| compound | space group | system | method | remark | ²⁷Al Fermi contact coupling A$_{iso}$ [MHz] | b(²⁷Al) = (A$_{∥}$ − A$_{iso}$)/2 [MHz] |
|---|---|---|---|---|---|---|
| wurtzite AlN | P63mc | Y on Al's site next to Y on Al's site, charge -1, spin 1/2, about Cs symmetry, nucleus: Al with 4 N at 1.79 to 1.92 Å, 3.28 Å from the atom with the most spin | r²SCAN on HSE06 geometries | the isotropic part lacks core polarization | 11.6 | 0.47 |
| alpha-aluminum oxide | R$\bar{3}$c | $\mathrm{C_{Al}}$-$\mathrm{Mg_{Al}}$ pair, charge +1, spin 1/2, about C1 symmetry, nucleus: Al with 6 O at 1.82 to 1.99 Å, 1.82 Å from the atom with the most spin | PBEsol on HSE06 geometries | the isotropic part lacks core polarization | -22.7 | 1.01 |
| HfZrO4 | Pc | Al on Zr's site next to Ga on Hf's site, polar orthorhombic phase, Hf and Zr in alternate (001) planes, charge -1, spin 1/2, about C1 symmetry, nucleus: Al with 6 O at 1.92 to 2.00 Å, part of the defect, 1.95 Å from the atom with the most spin | DFT-HSE06 | this charge is never the stable one; the isotropic part lacks core polarization | -24.5 | 1.04 |
| hexagonal lanthana | - | $\mathrm{Al_{La}}$-$\mathrm{Y_{La}}$ pair, charge -1, spin 1/2, about Cs symmetry, nucleus: Al with 4 O at 1.78 to 1.82 Å, 1 Y at 3.19 Å and 2 La at 3.24 Å, part of the defect, 3.19 Å from the atom with the most spin | PBEsol on HSE06 geometries | the isotropic part lacks core polarization | 17.1 | 0.33 |
| carbon | Fd$\bar{3}$m | $\mathrm{Al_{C}}$-$\mathrm{Al_{C}}$ pair, charge +1, spin 1/2, about Cs symmetry, nucleus: Al with 9 C at 1.78 to 2.13 Å and 1 Al at 2.19 Å, part of the defect, 3.56 Å from the atom with the most spin | DD-PBE0 on HSE06 geometries | the isotropic part lacks core polarization | -6.15 | 1.65 |
| monoclinic gallium(III) oxide | - | $\mathrm{Al_{Ga}}$-$\mathrm{Mg_{Ga}}$ pair, charge 0, spin 1/2, on the Ga site with 6 O at a mean 2.00 Å and the Ga site with 6 O at a mean 2.00 Å, about C1 symmetry, nucleus: Al with 6 O at 1.88 to 2.00 Å, part of the defect, 2.0 Å from the atom with the most spin | PBEsol on HSE06 geometries | the isotropic part lacks core polarization | -13.0 | 0.52 |
| 4H-silicon carbide | - | $\mathrm{Al_{Si}}$-$\mathrm{O_{C}}$ pair, 4H polytype, charge 0, spin 1/2, on the hexagonal site of C and the quasi-cubic site of Si, about C1 symmetry, nucleus: Al with 1 O at 1.94 Å and 3 C at 1.95 to 1.97 Å, part of the defect, 3.31 Å from the atom with the most spin | PBEsol on HSE06 geometries | the isotropic part lacks core polarization | 4.50 | 1.96 |
| rutile tin dioxide | P4$_{2}$/mnm | $\mathrm{Al_{Sn}}$-$\mathrm{F_{O}}$ pair, charge +1, spin 1/2, about Cs symmetry, nucleus: Al with 5 O at 1.85 to 2.04 Å, part of the defect, 2.04 Å from the atom with the most spin | r²SCAN on HSE06 geometries | the isotropic part lacks core polarization | -17.0 | 0.68 |